DFT results

## TiN(111), with a full layer of O in the places of the next N, surface Ti atom (bonded to 6 N; 3.4 Å below the surface's top heavy atom; one of 12 alike)
RPBE ΔSCF on r2SCAN+rVV10 geometries results
remark: its lab check passed, but had no case like this; an idealized termination; its calibration, in a metal, may not carry over
titanium 2p3/2 electron binding energy below the Fermi level after calibration against a single experimental peak: 454.68 eV

## methylated a-SiO₂ (SiOCH model) with 2.8 Si-CH₃ and 1.4 OH per nm², reaction OH* + BuPO3H2 → O2P(OH)Bu* + H2O (BuPO3H2 = butylphosphonic acid), 1.45 nm² supercell
optB88-vdW//r2SCAN+rVV10 results
remark: not checked against measurements; one patch of a glass that a learned potential made; the slab may have a lower form
final-state energy with products adsorbed, relative to reactants at infinite separation: -0.97 eV
reaction energy from the separated reactants to the separated products: -0.45 eV
ΔEr for non-interacting reactants going to non-interacting products, with the surface annealed: -0.55 eV
reaction energy for desorption of the gaseous product: 0.53 eV

## formation of Mo(NH₂)* and OH* from Mo(NH₂)(OH)* on the Mo/N-terminated (001) facet of β-phase Mo₂N
rev-vdW-DF2 results
remark: this method missed its lab check; the program warned about an electronic state
ETS − EIS, with the adsorbed reactant as initial state: 1.46 eV

## gas-phase reaction Zr(N(CH3)2)4 + cyclo[CH2SiH2CH2SiH2] → Zr(CH2SiH2CH2SiH2N(CH3)2)(N(CH3)2)3, second reactant: a molecular model of a carbosilane ring of two Si; surface modeled: a low-k organosilicate
PBE0-D3(BJ)//ωB97X-D3(BJ) results
remark: not checked against measurements; another of the model's groups binds in the highest saddle, which may lie too low
activation enthalpy at 298 K relative to the separated reactants on the singlet surface: 22.8 kJ mol⁻¹

## a 5-layer stack of WSe2 in AbA CaC AbA BaB AcA stacking, sites lettered from the bottom, anions in capitals
rev-vdW-DF2 results
remark: not checked against measurements
van der Waals gap between the facing atomic planes of layers 1 and 2 from the bottom: 3.187 Å
van der Waals gap between the facing atomic planes of layers 2 and 3 from the bottom: 3.187 Å
van der Waals gap between the facing atomic planes of layers 3 and 4 from the bottom: 3.178 Å
van der Waals gap between the facing atomic planes of layers 4 and 5 from the bottom: 3.187 Å

## gas-phase dissociative electron attachment e⁻ + AuMe3(PMe3) → AuMe3⁻ + PMe3
PBE0-D3(BJ)//ωB97X-D3(BJ) results
remark: not checked against measurements
thermodynamic threshold energy at 0 K: 0.71 eV

## Al vacancy on the Al-terminated (112) surface of I4/mmm Al₄Ca, unreconstructed, termination with the lowest surface energy
RPBE + transition-state theory with r2SCAN vibrations results
remark: the same calculation in r2SCAN missed its lab check on pure metals' adatoms
log10 D_defect (cm²/s) at 300 °C, ∥ [-110]: -7.9
common logarithm of the surface mass-transport product δD (cm³/s) for diffusion along [-110] in stoichiometric material at 100 °C: -29.6
common logarithm of the surface mass-transport product δD (cm³/s) for diffusion along [-110] in stoichiometric material at 300 °C: -21.9
common logarithm of the surface mass-transport product δD (cm³/s) for diffusion along [-110] in stoichiometric material at 400 °C: -19.8

## hydroxyl-covered monoclinic HfO₂(-111) with OH densities of 2.3 nm⁻² (terminal) and 2.3 nm⁻² (bridging), Hf atom (in Cl2HHfO; bonded to O and 2 Cl, and to 3 O of the surface) of the adsorbed product of the step O-HfCl3* + H2O → O-HfCl2(OH)* + HCl (earlier: HfCl4 binds at O-H and loses Cl as HCl), adsorbed at an areal density of 0.76/nm²
r2SCAN ΔSCF on r2SCAN+rVV10 geometries results
remark: its lab check passed, but had no case like this; its calibration, in a metal, may not carry over; the product may have lower forms; less sure for a transition metal in a compound
Hf 4f7/2 core ionization energy (relative to the vacuum level of the surface with no adsorbate, calibrated using one experimental peak): 21.86 eV

## first intermediate in the aqueous cleavage of the Si-Si bond of SiH2(OH)-Si(SiH3)2GeH3 (a cluster model of SiGe) by OH⁻, 3 further explicit waters, etchant at 1 mol/L, associative path; at this point: adduct
ωB97M-V/SMD//B3LYP-D4 results
Wiberg bond index of the Si–Si bond to the leaving group: 0.66
IAO atomic charge at the Si centre: 1.10 e
charge of the departing Si atom in the intrinsic atomic orbital basis: -0.25 e

## amorphous MoO₃, OH coverage 4.1 nm⁻² (native MoOx model), reaction O-H* + MoCl5 → O-MoCl4* + HCl at a full inhibitor layer of ethanol (bound by EtOH + OH* → C2H5O* + H2O; 3.4 per nm²), surface cell area 1.46 nm², p = 10 Pa
transition-state theory on optB88-vdW//r2SCAN+rVV10 results
remark: not checked against measurements; from a constrained structure, not a true saddle; one patch of a glass that a learned potential made; the products lie above the transition state; with estimated vibrations
base-10 logarithm of the unimolecular rate constant from the adsorbed state in s⁻¹ at 400 °C: 6.4

## entrance-channel complex of the gas-phase HfCl₄ + Si(OH)(OSiH₃)₃ → Hf(OH)Cl₃ + SiCl(OSiH₃)₃ reaction, singlet; second reactant: a molecular model of a lone silanol; surface modeled: silica
ωB97X-D3(BJ) results
Hf–Cl distance (bond broken in the reaction): 2.43 Å
Hf-Cl Mayer bond order (bond broken by the reaction): 0.94
Si–O distance (bond broken in the reaction): 1.67 Å
Si-O Mayer bond order (bond broken by the reaction): 1.09
d(Hf–O) for the bond formed by the reaction: 2.35 Å
Mayer bond order (MBO) of the Hf–O bond created during the reaction: 0.33

## HfF₄(100) plus one HfF₄ unit, reaction Hf* + TMEDA(g) → Hf(TMEDA)* (TMEDA = tetramethylethylenediamine) at the added Hf atom (originally bonded to 6 F), 1.52 nm² surface cell
HSE06-D3(BJ)//r2SCAN+rVV10 results
remark: not checked against measurements
reaction energy of the ligand's uptake: -2.72 eV

## Al(CH₃)Br₂_ad → Al(CH₃)Br_ad + Br_ad on Al-terminated γ-TiAl (110)
r2SCAN+rVV10//rev-vdW-DF2 results
remark: this method puts whole depositions too far uphill; the slab's lower magnetic state isn't used
reaction energy for separately adsorbed reactants and products: 0.12 eV

## ZrNiAl-type HfRuP
r2SCAN results
remark: not checked against measurements; the lattice has imaginary phonons at 295 K in one or more functionals
Hf-s fraction of the projected DOS at the Fermi energy: 1 %
PDOS_Hf-p(EF)/ΣPDOS(EF): 1 %
percentage Hf d character of the projected density of states at the Fermi level: 41 %
Ru-s fraction of the projected DOS at the Fermi energy: 1 %
PDOS_Ru-p(EF)/ΣPDOS(EF): 2 %
percentage Ru d character of the projected density of states at the Fermi level: 43 %

## solid Ga(C3H9Sb)Cl3 (C3H9Sb has SMILES [CH3][Sb]([CH3])[CH3]), orthorhombic molecular crystal, Pnma (No. 62), Z = 4
r2SCAN-D4//rev-vdW-DF2 results
remark: the same calculation in rev-vdW-DF2 missed its lab check on differences between like compounds; melting and decomposition are ignored; this method overstates metal-organics' vapor pressures, on average over tenfold; a very soft mode may overstate the entropy and pressure
log10 vapour pressure (Pa) at 25 °C: -3.1
log10 vapour pressure (Pa) at 100 °C: 0.9
log10 vapour pressure (Pa) at 150 °C: 2.8
log10 vapour pressure (Pa) at 200 °C: 4.2
sublimation temperature at 1 Torr vapor pressure: 404 K

## wurtzite zinc oxide, Zr(Zn), q = +2
r2SCAN results
remark: such values missed their lab check, which had only other elements
initial-state chemical shift of the Zn 2p binding energy with respect to the defect-free host, averaged over 6 atoms located 3.3 Å from the center of the defect: 1.05 eV
initial-state chemical shift of the Zn 2p binding energy with respect to the defect-free host, averaged over 4 atoms located 3.4 Å from the center of the defect: 1.03 eV